Simulation summary

When Al3 As2 Cu1 Se2 (P-4m2, No. 115) is calculated with a fit to the RPA's screening (on r2SCAN's bands), the inverse range of the screening is 1.20 Å⁻¹. We ran a fit to the RPA's screening (on r2SCAN's bands) on wurtzite MgTe and found that its inverse range of the screening is 1.09 Å⁻¹. We ran a fit to the RPA's screening (on r2SCAN's bands) on Ag2 Ge1 S4 Sr1 (I222, No. 23) and found that its inverse range of the screening is 1.27 Å⁻¹. When alpha-Li3BO3 is calculated with a fit to the RPA's screening (on r2SCAN's bands), the inverse range of the screening is 1.40 Å⁻¹.